Computed values

Q: What does r2SCAN meta-GGA give for ScVO₄ (space group Cmcm)?
A: The median optical transition energy is 6.859 eV.

Q: What does revTPSS give for Zn2SnS4 (space group P-42m)?
A: The median optical transition energy is 5.711 eV.

Q: What does ωB97X give for Ca₂MoO₅ (space group I4mm)?
A: The median optical transition energy is 14.63 eV.

Task: estimate the GGA-PBEsol result for InSnO3 (space group P-31m).
Answer: median optical transition energy 5.481 eV